When a freestanding 0.43-nm-thick (110)-oriented thin film of cubic Mo3Si (Pm-3n) (5 atomic layers, Si-terminated on both sides, T = 300 K, transport along [1-10]) is calculated with r2SCAN (remark: not checked against measurements), the ballistic conductance per unit width at E − E_F = -0.2 eV is 5.43 G₀/nm, the ballistic conductance per unit width at E − E_F = -0.1 eV is 5.01 G₀/nm, the ballistic conductance per unit width at E − E_F = +0.1 eV is 3.39 G₀/nm and the ballistic conductance per unit width at E − E_F = +0.2 eV is 3.26 G₀/nm. We ran r2SCAN+rVV10 on the removal of one surface atom as H2O(g) on rearranged OH-terminated amorphous Ta2O5 after adsorption of 3.1 HF/nm² (simulation cell with a 1.27 nm² cross-section parallel to the surface) (remark: not checked against measurements; an upper bound; one patch of a glass that a learned potential made) and found that its ΔE_removal at the most favorable site found, with any ligands drawn from the surface is 1.05 eV. When a surface N atom (bonded to H and 3 Al; level with the adsorbate-free surface's top heavy atom) beside reacted H2O (split into OH (on Al) and H (on N)) on AlN(10-10) (clean surface) (areal coverage of 1.08 per square nanometer) is calculated with PBEsol ΔSCF on r2SCAN+rVV10 geometries (remark: its lab check passed, but had no case like this; other products may be lower), the N 1s core-level binding energy (CLBE, from the surface's pre-adsorption vacuum level, aligned to one measured peak) is 402.42 eV and the N 1s CLS relative to the substrate component is 1.06 eV. We ran r2SCAN on a freestanding 0.46-nm-thick (111)-oriented thin film of cubic Al (Fm-3m) (2 ML thick) (remark: not checked against measurements) and found that its per-atom excess energy E_exc vs. bulk (0 K) is 0.389 eV per atom and its excess energy normalized by the nominal surface area at 0 K is 0.91 J/m^2. We ran scalar-relativistic Hartree-Fock on an isolated neutral Si–Sn atom pair (lowest-energy state found, classical scattering from the repulsive branch, as a function of c.m. collision energy) (remark: not checked against measurements; the basis may hold a barely bound electron too tightly) and found that its cross section for momentum transfer at an energy of 3000 eV is 0.585 Å². We ran B2GP-PLYP-D3(BJ)//ωB97X-D3(BJ) on the gas-phase ion-pair formation e⁻ + MoO2Cl2(py) → MoOCl2(py)⁺ + O⁻ + e⁻ (py: pyridine) (remark: not checked against measurements) and found that its minimum energy thermochemically required for the reaction at 0 K is 11.37 eV. We ran LDA on r2SCAN geometries on the (111) lamella of four hexagonal-stacked layers in cubic GaN (F-43m) (two-interface total) and found that its electron potential-energy step across the fault, towards the cation face is 0.325 eV. When an O atom (bonded to 2 In, 1 Ga and 1 Zn; 3.01 Å from the defect) at an O vacancy (charge 0; the missing O was bonded to 1 In, 1 Ga and 2 Zn; nearest metals In at 1.6 Å, Zn at 1.8 Å, Ga at 2.3 Å, Zn at 2.8 Å and Ga at 3.4 Å) in InGaZnO4 (amorphous, quench rate = 270 K/ps) is calculated with LAK on r2SCAN geometries (remark: such values missed their lab check; a learned potential made the glass), the oxygen-17 quadrupolar coupling C_Q is 2.62 MHz.